ωB97X-D3(BJ) gives the reactant complex of the gas-phase oxidative addition Rh(C2H4)Cp + PH3 → RhH(C2H4)(PH2)Cp (singlet) an entropy minus the summed entropies of the isolated reactants, all at 1 bar and 298 K of -157.6 J/(mol K) and a net Hirshfeld charge on the first reactant moiety of -0.11 e.
ωB97X-D3(BJ) (ωB97X-V for some structures) predicts that the reactant complex of the gas-phase abstraction Co(Me-amd)2 + OH → Co(CH3NC(CH3)NCH2)(Me-amd) + H2O (triplet; Me-amd: N,N'-dimethylacetamidinate) has an entropy minus the summed entropies of the isolated reactants, all at 1 bar and 298 K of -140.6 J/(mol K).
ωB97X-D3(BJ) gives the pre-reactive complex in the gas-phase reaction of InCl₃ with HN(CH₃)₂ forming In(N(CH₃)₂)Cl₂ and HCl (spin multiplicity 1) an entropy minus the summed entropies of the isolated reactants, all at 1 bar and 298 K of -160.6 J/(mol K) and a net Hirshfeld charge on the first reactant moiety of -0.31 e.
ωB97X-D3(BJ) gives the reactant complex of the gas-phase abstraction Rh(EtCp)(chd) + OH → Rh(cyclo[C(CH2CH2)CHCHCHCH])(chd) + H2O (doublet; chd: 1,3-cyclohexadiene) an entropy minus the summed entropies of the isolated reactants, all at 1 bar and 298 K of -139.3 J/(mol K), a Rh–O distance for the extra bond between the two reactants of 2.12 Å, a Mayer bond order of the additional Rh–O bond between the two reactants of 0.67, a net Hirshfeld charge on the first reactant moiety of 0.34 e and a net unpaired spin population on the atoms from the first reactant of 0.86.
ωB97X-D3(BJ) gives the reactant complex of the gas-phase abstraction Pt(MeCp)(CH3)3 + O → Pt(cyclo[C(CH2)CHCHCHCH])(CH3)3 + OH (multiplicity = 3) an entropy minus the summed entropies of the isolated reactants, all at 1 bar and 298 K of -116.4 J/(mol K), a Pt–O distance for the extra bond between the two reactants of 1.98 Å, a Mayer bond order of the additional Pt–O bond between the two reactants of 0.74, a net Hirshfeld charge on the first reactant moiety of 0.35 e and a net unpaired spin population on the atoms from the first reactant of 1.06.
ωB97X-D3(BJ) predicts that the reactant complex of the gas-phase protolysis Ir(acac)(cod) + H2O2 → Ir(OOH)(cod) + Hacac (singlet; Hacac: acetylacetone (enol), acac: acetylacetonate, cod: 1,5-cyclooctadiene) has an entropy minus the summed entropies of the isolated reactants, all at 1 bar and 298 K of -148.8 J/(mol K) and a net Hirshfeld charge on the first reactant moiety of 0.10 e.
ωB97X-D3(BJ) gives the reactant complex of the gas-phase protolysis Ga(OH)F2 + H2O → Ga(OH)2F + HF (singlet) an entropy minus the summed entropies of the isolated reactants, all at 1 bar and 298 K of -131.8 J/(mol K) and a net Hirshfeld charge on the first reactant moiety of -0.27 e.
ωB97X-D3(BJ) predicts that the reactant complex of the gas-phase insertion SiH3N(CH3)2 + SiHCl → CH3N(CH3)SiH2SiH2Cl (singlet) has an entropy minus the summed entropies of the isolated reactants, all at 1 bar and 298 K of -186.4 J/(mol K), a N–Si distance for the extra bond between the two reactants of 2.01 Å, a Mayer bond order of the additional N–Si bond between the two reactants of 0.62 and a net Hirshfeld charge on the first reactant moiety of 0.28 e.
ωB97X-D3(BJ) predicts that the product-side complex in the gas-phase protolytic ligand exchange MoCl₄F + HF → MoCl₃F₂ + HCl (doublet state) has an entropy minus the summed entropies of the isolated reactants, all at 1 bar and 298 K of -123.9 J/(mol K), a net Hirshfeld charge on the first reactant moiety of 0.04 e and a net unpaired spin population on the atoms from the first reactant of 1.00.
ωB97X-D3(BJ) predicts that the reactant adduct of the vapor-phase abstraction step Ga(C₂H₅)₃ + CF₃ → Ga(C₂H₄)(C₂H₅)₂ + CHF₃ (doublet state) has an entropy minus the summed entropies of the isolated reactants, all at 1 bar and 298 K of -145.7 J/(mol K), a Ga–C distance for the extra bond between the two reactants of 2.66 Å, a Mayer bond order of the additional Ga–C bond between the two reactants of 0.14, a net Hirshfeld charge on the first reactant moiety of -0.14 e and a net unpaired spin population on the atoms from the first reactant of 0.13.
ωB97X-D3(BJ) predicts that the complex of Al(CH₃)₂Cl with atomic bromine that precedes the gas-phase abstraction yielding Al(CH₂)(CH₃)Cl and HBr (doublet state) has an entropy minus the summed entropies of the isolated reactants, all at 1 bar and 298 K of -103.0 J/(mol K), an Al–Br distance for the extra bond between the two reactants of 2.26 Å, a Mayer bond order of the additional Al–Br bond between the two reactants of 1.12, a net Hirshfeld charge on the first reactant moiety of 0.21 e and a net unpaired spin population on the atoms from the first reactant of 0.96.
ωB97X-D3(BJ) predicts that a gas-phase ligand-exchange intermediate (reactants Ti(CH₃)Cl₃ + AlH(CH₃)₂, products TiHCl₃ + Al(CH₃)₃) (S = 0, new bonds formed and old bonds not yet broken) has an entropy minus the summed entropies of the isolated reactants, all at 1 bar and 298 K of -177.4 J/(mol K), a Ti–Al distance for the extra bond between the two reactants of 2.81 Å, a Mayer bond order of the additional Ti–Al bond between the two reactants of 0.29, a H–Al distance for the extra bond between the two reactants of 2.00 Å, a Mayer bond order of the additional H–Al bond between the two reactants of 0.14 and a net Hirshfeld charge on the first reactant moiety of 0.00 e.
ωB97X-D3(BJ) predicts that the encounter complex for gas-phase conversion of IrCl₃ and SiH(CH₃)₃ into IrHCl₂ and SiCl(CH₃)₃ by ligand exchange (multiplicity = 3) has an entropy minus the summed entropies of the isolated reactants, all at 1 bar and 298 K of -166.7 J/(mol K), an Ir–Si distance for the extra bond between the two reactants of 2.50 Å, a Mayer bond order of the additional Ir–Si bond between the two reactants of 0.59, a net Hirshfeld charge on the first reactant moiety of -0.16 e and a net unpaired spin population on the atoms from the first reactant of 2.01.
ωB97X-D3(BJ) predicts that an intermediate of the gas-phase protolysis SiH(N(CH3)2)3 + HI → SiHI(N(CH3)2)2 + HN(CH3)2 (singlet spin state, no reacting bonds other than Si–N (old) and H–N (new)) has an entropy minus the summed entropies of the isolated reactants, all at 1 bar and 298 K of -141.9 J/(mol K) and a net Hirshfeld charge on the first reactant moiety of 0.49 e.
ωB97X-D3(BJ) predicts that the encounter complex in the gas-phase protolytic reaction of PtF₆ with CH₃SH yielding Pt(CH₃S)F₅ and HF (multiplicity = 3) has an entropy minus the summed entropies of the isolated reactants, all at 1 bar and 298 K of -123.5 J/(mol K), a net Hirshfeld charge on the first reactant moiety of -0.45 e and a net unpaired spin population on the atoms from the first reactant of 1.00.
ωB97X-D3(BJ) (ωB97X-V for some structures) gives the encounter complex in the gas-phase protolytic reaction of ReCl₅ with CH₃OH yielding Re(CH₃O)Cl₄ and HCl (multiplicity = 3) an entropy minus the summed entropies of the isolated reactants, all at 1 bar and 298 K of -147.9 J/(mol K).